Simulation summary

With r2SCAN meta-GGA, we obtain for a selenium substitutional on arsenic paired with a nitrogen substitutional on arsenic in zinc blende gallium(III) arsenide (q = +1) (remark: such values missed their lab check; one k-point can split like atoms by about 0.3 eV) a mean initial-state As 3d binding energy shift of 2 atoms at 3.4 Å from the defect centre, relative to the pristine crystal of 0.27 eV, an initial-state chemical shift of the arsenic 3d binding energy for one atom 4.4 Å from the centre of the defect, referenced to the perfect lattice of 0.18 eV and a mean initial-state As 3d binding energy shift of 4 atoms at 5.2 Å from the defect centre, relative to the pristine crystal of 0.16 eV.